First-principles data

Q: What does r2SCAN+SOC give for TaTiMo2P4 (Pmm2)?
A: The E_form is -0.9 eV/atom.